Computed values

thermal Mo ALD (Mo(N(CH3)2)4 + Al(CH3)3) on Mo(321), doses: 10 Pa for 2 s then 100 Pa for 10 s, with 5 s purges / a mean-field microkinetic model on rev-vdW-DF2 (worse than guessing on published processes) (remark: this model missed its lab check; every site acts as a step edge in the model; the model has no sink for the precursor's carbon, so any that stays limits growth; saturation is unsure, as dense layers rebuild the surface; no growth of Mo, with solid C favoured; that may be false, as this functional puts deposition too far uphill) / net Mo growth per cycle (200 °C) 0.00 atoms/nm² / net Mo growth per cycle (300 °C) 0.00 atoms/nm² / net Mo growth per cycle (400 °C) 0.00 atoms/nm²
thermal atomic layer deposition of Mo3Si from MoOCl4, followed by Si2Cl6 and then H2, on the Si-terminated Mo3Si(110) surface, doses: 10 Pa for 2 s then 100 Pa for 10 s then 100 Pa for 10 s, with 5 s purges / a mean-field microkinetic model on rev-vdW-DF2 (worse than guessing on published processes) (remark: this model missed its lab check; some by-products' volatility is assumed; saturation is unsure, as dense layers rebuild the surface; etching; that may be false, as this functional puts deposition too far uphill; the amount may depend on the film's assumed reach; etching may be this functional's error) / net Mo growth per cycle (400 °C) -2.3 atoms/nm² / net Si growth per cycle (400 °C) -0.77 atoms/nm²
thermal AB-cycle ALD of MoSi2 (A = MoO2Br2, B = SiH3CH3) on Si-terminated tetragonal MoSi2(112), doses: 10 Pa for 2 s then 100 Pa for 10 s, with 5 s purges / a mean-field microkinetic model on optB88-vdW//rev-vdW-DF2 (worse than guessing on published processes) (remark: this model missed its lab check; some by-products' volatility is assumed; saturation is unsure, as dense layers rebuild the surface; no growth of MoSi2, with solid C favoured; that may be false, as this functional puts deposition too far uphill) / net Mo growth per cycle (300 °C) 0.00 atoms/nm² / net Si growth per cycle (300 °C) 0.00 atoms/nm²